At the MACE-MPA-0 (machine-learned potential) level, SrCdZn2In in Imm2 shows a bulk elastic modulus of 38 GPa.
At the hybrid DFT (HSE06) level, Ta2CoAl3 in R-3m (+0.5% uniaxial strain parallel to [11-20]) (remark: without LO-TO splitting) shows a highest phonon wavenumber at q = 0 (without LO–TO splitting) of 546 1/cm.
According to DFT (PBEsol), TlMgScI2Br4 in C2 has a directional harmonic mean hole mass ⟨1/mh*⟩⁻¹ of 1.363 m₀, a GH of 6.62 GPa, a Young's modulus (Voigt–Reuss–Hill average) of 17.61 GPa, a VRH Poisson's ratio of 0.330 and a polycrystalline P-wave velocity of 2.389 km s⁻¹.
At the DFT (PBEsol) level, AgMnInTe3 in P1 ((100) plane strained biaxially by +1.5%) shows a calculated E_gap of 0.53 eV.
According to DFT (r2SCAN), TaWMo2N4 in Pmm2 has a λ of 1.095 and an electronic mean free path at T = 300 K of 2.716 nm.
At the DFT (PBEsol) level, SrRhSn in P4/nmm shows a bulk elastic modulus of 52 GPa.
According to optB88-vdW, ordered CsNa0.5Li0.5Te0.25Se0.75 in Fmm2 has a directional harmonic mean hole mass ⟨1/mh*⟩⁻¹ of 0.972 m₀.
According to AM05, SrLaPd6Au4 in Immm (remark: doubtful: the average over energy may be far from the value at the Fermi level itself, and can even change the other way) has a DOS within ~0.4 eV of EF of 0.458 states/eV per atom.
According to DFT (PBEsol), HfZr2Ta3Mn6 in Cmmm (remark: doubtful: it relaxed to a cell whose proportions differ from the given one's by over 8%) has a bulk elastic modulus of 207 GPa.
According to r²SCAN+rVV10, MgNbVO2F8 in Cm has a calculated E_gap of 3.12 eV.
According to PET-MAD-S 1.6 (machine-learned potential), MgCd2BeSe4 in Pm has a lowest optical-branch frequency at the BZ center (negative for an imaginary mode) of 35.14 1/cm.
According to HISS, ordered Hg0.75Zn0.25Se0.75Te0.25 in Pm has a volume per atom of 28.6 Å³ per atom.
According to PBEsol+D3, Ca2PF in Pmmn (+3% biaxial strain in the (001) plane) has a lowest optical-branch frequency at the BZ center (negative for an imaginary mode) of 93.23 1/cm.
At the GW (G₀W₀@PBE) level, KBr3 in P-1 shows a calculated direct band gap of 3.876 eV.
At the DFT (PBEsol) level, Sr3ZnN in Pm-3m shows a directionally averaged bare plasma frequency of 3.003 eV, a ρ0λ averaged over transport directions of 21.87 10⁻¹⁶ Ω m², a VRH Poisson's ratio of 0.232, a polycrystalline P-wave velocity of 4.225 km s⁻¹, a polycrystalline shear wave velocity of 2.496 km s⁻¹ and an elastic-constant Debye temperature TD of 271.9 K.
According to DFT (r2SCAN), BaSrMgTe3 in Cmcm has an electron effective mass of 0.41 m₀.